First-principles data

When NiB (space group Cmcm, No. 63) ((100) biaxial strain, ε = -0.8%) is calculated with PBEsol, the EPC constant λ is 0.204 and the electron MFP at room temperature is 12.68 nm.
We ran r2SCAN on TiN and found that its EPC constant λ is 0.758 and its electron MFP at room temperature is 3.720 nm.